{"formula": "Cl₂HNa", "sg": "Pnnm", "case": "ε = +4.5% along [010], all other strain components zero", "xc": "HSE06", "computed minimum vertical band gap [eV]": 6.739, "directional harmonic mean hole mass ⟨1/mh*⟩⁻¹ [mₑ]": 1.566, "strain energy Es [meV/atom]": 3.146, "σ (uniaxial, tension positive) [GPa]": 1.040}
{"formula": "rubidium lead bromide (Rb₂PbBr₄)", "sg": "C2/m", "xc": "M05-2X", "computed minimum vertical band gap [eV]": 6.410}
{"formula": "kesterite CdCu₂Se₄Sn", "xc": "SCAN0", "computed minimum vertical band gap [eV]": 1.262, "measured": "CdCu2Se4Sn (tetragonal, I-42m): band gap 0.96 eV"}
{"formula": "HfS₃SeTi", "sg": "Cm", "xc": "HSE06+D3", "computed minimum vertical band gap [eV]": 0.946}
{"formula": "Bi₂O₉Si₃", "sg": "P6₃/m", "xc": "WC", "computed minimum vertical band gap [eV]": 3.723}
{"formula": "Ba₃OP₂Zn", "sg": "P4/mmm", "case": "at a pressure of 3 GPa", "xc": "PBEsol", "computed minimum vertical band gap [eV]": 0.251}
{"formula": "C₂₈H₁₈N₆", "sg": "P1̄", "xc": "rev-vdW-DF2", "computed minimum vertical band gap [eV]": 0.177}
{"formula": "zirconium titanium platinum silicide (ZrTiPt₂Si₂)", "sg": "P4̄m2", "xc": "HSE06", "computed minimum vertical band gap [eV]": 1.814, "arithmetic mean of the Voigt and Reuss shear moduli [GPa]": 77.66, "E_Hill [GPa]": 203.3, "elastic stiffness constant C11 [GPa]": 295.4, "elastic stiffness constant C12 [GPa]": 99.69, "elastic stiffness constant C13 [GPa]": 138.8}
{"formula": "CuAu-ordered AsGa₂P", "xc": "HSE06@PBE", "computed minimum vertical band gap [eV]": 1.928, "measured": "GaP0.5As0.5 (alloy, F-43m): smallest direct gap 2.04 eV (polycrystal, 1e+17 carriers per cm³, 300 K, electroreflectance)"}
{"formula": "VIr2NbO8", "sg": "Cmm2", "xc": "SCAN", "computed minimum vertical band gap [eV]": 0.550}
{"formula": "Ag₃PSe₄", "sg": "Pmn2₁", "case": "+0.8% (100) biaxial strain", "xc": "HSE06", "remark": "doubtful: this method may have relaxed the cell to another structure than the given one", "computed minimum vertical band gap [eV]": 1.311, "strain energy Es [meV/atom]": 0.736, "average in-plane stress (tensile positive) [GPa]": 0.522}
{"formula": "scandium gallium aluminum nitride (Sc₃Ga₂Al₂N₇)", "sg": "R3m", "case": "under uniaxial strain of +2.4% in the [112̄0] direction", "xc": "r²SCAN", "computed minimum vertical band gap [eV]": 1.727}
{"formula": "Ge₂Si₇Sn₃", "sg": "P3m1", "case": "-2% (112̄0) biaxial strain", "xc": "rMS-RPBEl", "remark": "doubtful: the gap is so narrow that the bands may be crossed or inverted", "computed minimum vertical band gap [eV]": 0.313}
{"formula": "CdCu₂S₄Si", "sg": "I4̄2m", "xc": "BLYP", "computed minimum vertical band gap [eV]": 0.663, "measured": "CdCu2S4Si (orthorhombic, Pmn21): band gap 2.45 eV"}
{"formula": "GeMg₂O₆Zr", "sg": "R3", "xc": "HSE06", "computed minimum vertical band gap [eV]": 6.189}
{"formula": "cesium cadmium bismuth bromide (CsCdBiBr₆)", "sg": "P3̄1c", "xc": "DD-RSH-CAM", "computed minimum vertical band gap [eV]": 5.752}